DFT results

With vdW-DF, we obtain for a neutral Al-on-Ti antisite (next to 1 Ag, 5 Al, 6 Cu and 4 Ti) in Ti4AgCu3Al4 in Amm2 (36-atom cell) (remark: doubtful) a net magnetic moment of the simulation cell (spin only) of 8.898 μ_B.
With r²SCAN, we obtain for a Cl-on-S substitution in CsAcS₂ (cesium actinium sulfide) in R3̄m (1 in every 14 substituted) (remark: doubtful) a net magnetic moment of the simulation cell (spin only) of 0.000 μ_B and a maximum local spin moment of 0.000 μ_B.